Computed values

| formula | system | functional | remark | result |
|---|---|---|---|---|
| non-crystalline ZrO2 layer over a non-crystalline Al2O3 underlayer | interstitial H (charge +1; 5.1 Å into the amorphous ZrO2 from the interface; nearest its centre are H at 0.0 Å, O at 1.0 Å and O at 2.0 Å) in a stack | PBEsol on HSE06 geometries | atoms' shifts narrowly missed their lab check; one small model of the interface; includes a wider rearrangement of the stack | initial-state contribution to the defect-induced Zr 3d binding-energy shift of an atom 3.6 Å from the defect's center 0.08 eV; initial-state contribution to the defect-induced O 1s binding-energy shift of an atom 3.6 Å from the defect's center 0.11 eV |
| amorphous SiO2 with an orthorhombic Hf0.5Zr0.5O2(100) overlayer | O vacancy (charge 0; 5.9 Å into the orthorhombic Hf0.5Zr0.5O2 from the interface; nearest its centre are Zr at 2.0 Å, Zr at 2.1 Å and Hf at 2.1 Å) in a stack | PBEsol on HSE06 geometries | atoms' shifts narrowly missed their lab check; one small model of the interface; the alloy is an ordered stand-in | initial-state contribution to the defect-induced Zr 3d binding-energy shift of an atom 2.0 Å from the defect's center 0.07 eV; initial-state contribution to the defect-induced Zr 3d binding-energy shift of an atom 2.1 Å from the defect's center -0.25 eV; initial-state contribution to the defect-induced Hf 4f binding-energy shift of an atom 2.1 Å from the defect's center -0.10 eV; initial-state contribution to the defect-induced O 1s binding-energy shift of an atom 2.4 Å from the defect's center 0.14 eV; initial-state contribution to the defect-induced O 1s binding-energy shift of an atom 2.6 Å from the defect's center 0.15 eV; initial-state contribution to the defect-induced O 1s binding-energy shift of an atom 2.7 Å from the defect's center 0.16 eV |
| amorphous ZrO2 on amorphous SiO2 | O vacancy (charge +1; spin moment 1 μB; 2.8 Å into the amorphous ZrO2 from the interface; nearest its centre are O at 1.6 Å, O at 1.6 Å and Zr at 1.6 Å) in a stack | PBEsol on HSE06 geometries | atoms' shifts narrowly missed their lab check; one small model of the interface; includes a wider rearrangement of the stack; atoms move off their sites | initial-state contribution to the defect-induced Zr 3d binding-energy shift of an atom 2.9 Å from the defect's center 0.19 eV; initial-state contribution to the defect-induced O 1s binding-energy shift of an atom 3.0 Å from the defect's center -0.21 eV; initial-state contribution to the defect-induced O 1s binding-energy shift of an atom 3.1 Å from the defect's center 0.26 eV; initial-state contribution to the defect-induced Zr 3d binding-energy shift of an atom 3.1 Å from the defect's center 0.00 eV; defect-induced initial-state O 1s binding-energy shift for one atom 3.2 Å from the defect center (3rd highest value among 3 site types at that distance) 0.04 eV; initial-state O 1s BE shift due to the defect for the atom with the 2nd highest of 3 distinct values 3.2 Å from its center 0.57 eV |